Computed values

Q: What does HSE06 give for barium indium niobate (Ba<sub>2</sub>InNbO<sub>6</sub>) (No. 225)?
A: The calculated minimum direct energy gap is 5.25 eV, the calculated density is 6.76 g/cm3 and the energy relative to competing phases is -55 meV/atom.

Q: What does HSE06 with spin-orbit coupling give for TlGeI<sub>2</sub>Cl (No. 6)?
A: The α<sub>R</sub> (VBM, HSE06) is 1.09 eV Å, the HSE06 overall share of conduction-band-edge spins along a single axis is 64 %, the difference between the minimum direct gap and the fundamental gap (HSE06+SOC) is 0.03 eV, the overall single-axis fraction of the VBM spin texture (HSE06) is 61 % and the valley splitting at the valence band maximum (HSE06) is 0.000 meV.

Q: What does r2SCAN+rVV10 give for CuTl<sub>3</sub>I<sub>4</sub> (No. 217)?
A: The frequency of the lowest-lying optical mode is 22 cm⁻¹, the highest phonon frequency at Γ with the non-analytical term correction is 110 cm⁻¹ and the frequency of Cu vibrating in phase with its periodic images is 85 cm⁻¹.

Task: estimate the r2SCAN result for PbPd<sub>2</sub>La<sub>2</sub> (No. 127).
Answer: magnetization M 0.0 Bohr magnetons per atom